DFT results

monoclinic Mg₃ZnSe₄ (#8) | HSEsol | V/N 25.0 Å³/atom
BiTeI (P3m1) | r2SCAN+rVV10 | V/N 38.4 Å³/atom